Computed values

[HSE06] Be4SiO6 [C222]: theoretical band gap E_g = 8.49 eV